[DFT-PBEsol] SiTaZr (P4/nmm), neutral Zr vacancy, 24-atom simulation cell: near-Fermi-level density of states (DOS, window half-width ≈ 0.4 eV) = 0.597 states/eV per atom
[r2SCAN+D3(BJ)] Hf2Se3Te3Ti (P3m1), neutral Se vacancy (site 3 of 3), 36-atom simulation cell: near-Fermi-level density of states (DOS, window half-width ≈ 0.4 eV) = 0.321 states/eV per atom